r²SCAN predicts that Sr2Cu3Ga5 (space group P-4m2) has an elastic constant (C11) of 109 GPa, an elastic constant (C12) of 34.5 GPa, an elastic constant (C13) of 53.4 GPa, an elastic constant (C33) of 106 GPa, an elastic constant (C44) of 28.6 GPa and an elastic constant (C66) of 23.6 GPa. r2SCAN+rVV10 predicts that SOCl2 (space group P21/c) has an elastic constant (C11) of 18.8 GPa, an elastic constant (C12) of 6.3 GPa, an elastic constant (C13) of 3.1 GPa, an elastic constant (C22) of 20.1 GPa, an elastic constant (C23) of 5.4 GPa and an elastic constant (C33) of 18.4 GPa. r2SCAN+rVV10 gives BaCaMnSe3 (space group Cmcm, No. 63) (remark: elastically unstable) an elastic constant (C44) of -0.8 GPa, an elastic constant (C55) of 28.3 GPa and an elastic constant (C66) of 35.5 GPa. r²SCAN predicts that LuYSi2O7 (space group C2) has an elastic constant (C11) of 318 GPa, an elastic constant (C12) of 93.4 GPa, an elastic constant (C13) of 115 GPa, an elastic constant (C22) of 209 GPa, an elastic constant (C23) of 126 GPa and an elastic constant (C33) of 216 GPa. r²SCAN predicts that BiTiTeO6 (space group P-31c, No. 163) has an elastic constant (C11) of 263 GPa, an elastic constant (C12) of 136 GPa, an elastic constant (C13) of 92.1 GPa, an elastic constant (C33) of 156 GPa, an elastic constant (C44) of 68.6 GPa and an elastic constant (C15) of 20.9 GPa. r²SCAN gives Ba5Zn2(BO3)4F2 (space group C2/c) an elastic constant (C11) of 146 GPa, an elastic constant (C12) of 63.4 GPa, an elastic constant (C13) of 43.1 GPa, an elastic constant (C22) of 90.4 GPa, an elastic constant (C23) of 53.1 GPa and an elastic constant (C33) of 88.9 GPa. r2SCAN+U gives tephroite (Mn2SiO4) an elastic constant (C44) of 53.1 GPa, an elastic constant (C55) of 55.3 GPa and an elastic constant (C66) of 43.0 GPa. r2SCAN+U gives orthorhombic GdMnO3 an elastic constant (C11) of 204 GPa, an elastic constant (C12) of 143 GPa, an elastic constant (C13) of 107 GPa, an elastic constant (C22) of 294 GPa, an elastic constant (C23) of 128 GPa and an elastic constant (C33) of 262 GPa. r²SCAN gives SrGeO3 (space group P21/c, No. 14) an elastic constant (C44) of 39.8 GPa, an elastic constant (C55) of 50.3 GPa, an elastic constant (C66) of 26.2 GPa, an elastic constant (C15) of -27.1 GPa, an elastic constant (C25) of 5.6 GPa and an elastic constant (C35) of 13.6 GPa. r²SCAN predicts that Y9Al5S21 (space group R3) has an elastic constant (C15) of 0.1 GPa. r²SCAN gives Nb2S3 (space group C2/m, No. 12) an elastic constant (C46) of -35.2 GPa. r²SCAN predicts that Ta4NbRu (space group Cmmm, No. 65) has an elastic constant (C11) of 327 GPa, an elastic constant (C12) of 155 GPa, an elastic constant (C13) of 187 GPa, an elastic constant (C22) of 353 GPa, an elastic constant (C23) of 153 GPa and an elastic constant (C33) of 340 GPa. r²SCAN gives Sc4RhIr2Ga (space group R-3m) an elastic constant (C11) of 231 GPa, an elastic constant (C12) of 110 GPa, an elastic constant (C13) of 95.7 GPa, an elastic constant (C33) of 241 GPa, an elastic constant (C44) of 58.3 GPa and an elastic constant (C14) of -14.4 GPa. r²SCAN predicts that MgRuPdSn (space group F-43m, No. 216) has an elastic constant (C11) of 192 GPa, an elastic constant (C12) of 133 GPa and an elastic constant (C44) of 91.5 GPa. r²SCAN gives ErMoO4Br (space group P-1, No. 2) an elastic constant (C11) of 97.8 GPa, an elastic constant (C12) of 21.6 GPa, an elastic constant (C13) of 37.9 GPa, an elastic constant (C22) of 136 GPa, an elastic constant (C23) of 24.2 GPa and an elastic constant (C33) of 120 GPa. r²SCAN gives Sr12MgAg6 (space group Im-3, No. 204) an elastic constant (C11) of 32.6 GPa, an elastic constant (C12) of 12.1 GPa and an elastic constant (C44) of 7.5 GPa.